Computed values

[r2SCAN + Landauer transport] Mg at the Σ11 (113) symmetric tilt boundary about [1-10] in fcc Cu, occupying Cu lattice sites, 4.72 solutes per nm² (remark: this method missed its lab check on pure metals' clean boundaries; may not be converged): change in specific resistance relative to the clean grain boundary = 0.0485 fΩ m², specific resistance = 0.114 fΩ m², mean electron reflectivity = 11.4 %, area-normalized Landauer conductance = 1.005 ×10¹⁵ S/m²
[PBEsol + Landauer transport] interstitial S at the asymmetric 52.2° grain boundary (3 -4 0)/(2 -11 10) (Σ75) in bcc Mo, site ranked 2 of 93 from the most stable by a learned potential, 0.67 solute atoms per nm² (remark: the same calculation in r2SCAN missed its lab check on pure metals' clean boundaries): change in specific resistance relative to the clean grain boundary = 0.022 fΩ m², specific resistance = 0.928 fΩ m², electron reflection coefficient R (mean), (3 -4 0) side incidence = 53.4 %, electron reflection coefficient R (mean), (2 -11 10) side incidence = 52.7 %, area-normalized Landauer conductance = 0.5711 ×10¹⁵ S/m²
[r2SCAN + Landauer transport] CsCl-type RuAl Σ3 (112)[1-10] symmetric tilt boundary with Zn replacing Ru, 1.15 solute atoms/nm² (remark: this method missed its lab check on pure metals' clean boundaries; may not be converged): change in specific resistance relative to the clean grain boundary = 0.176 fΩ m², specific resistance = 0.831 fΩ m², mean electron reflectivity = 53.1 %, area-normalized Landauer conductance = 0.6390 ×10¹⁵ S/m²
[r2SCAN + Landauer transport] Ag at the symmetric (10-11)[1-210] tilt GB in Ru (hcp), occupying Ru lattice sites, 1.52 solutes per nm² (remark: this method missed its lab check on pure metals' clean boundaries; may not be converged): change in specific resistance relative to the clean grain boundary = 0.138 fΩ m², specific resistance = 0.422 fΩ m², mean electron reflectivity = 40.7 %, area-normalized Landauer conductance = 0.9635 ×10¹⁵ S/m²
[PBEsol with spin–orbit coupling + Landauer transport] Si at the Σ9 (221)[1-10] symmetric tilt grain boundary in fcc Ir, interstitial solute, 1.13×10¹⁴ atoms/cm² (remark: the same calculation in r2SCAN missed its lab check on pure metals' clean boundaries; may not be converged): change in specific resistance relative to the clean grain boundary = 0.031 fΩ m², specific resistance = 0.702 fΩ m², mean electron reflectivity = 56.8 %, area-normalized Landauer conductance = 0.8091 ×10¹⁵ S/m²
[PBEsol + Landauer transport] CsCl-type NiAl Σ3 (112)[1-10] symmetric tilt boundary with Ru replacing Al, 1.24 solute atoms/nm² (remark: the same calculation in r2SCAN missed its lab check on pure metals' clean boundaries; a lower, rearranged form isn't counted; may not be converged): change in specific resistance relative to the clean grain boundary = 0.169 fΩ m², specific resistance = 0.449 fΩ m², mean electron reflectivity = 32.1 %, area-normalized Landauer conductance = 0.7131 ×10¹⁵ S/m²
[LAK + Landauer transport] B at the Σ3(112)[1-10] symmetric tilt GB in fcc Rh, interstitial solute, 2.83×10¹⁴ atoms/cm² (remark: the same calculation in r2SCAN missed its lab check on pure metals' clean boundaries; may not be converged): change in specific resistance relative to the clean grain boundary = 0 fΩ m², specific resistance = 0.347 fΩ m², mean electron reflectivity = 44.7 %, area-normalized Landauer conductance = 1.287 ×10¹⁵ S/m²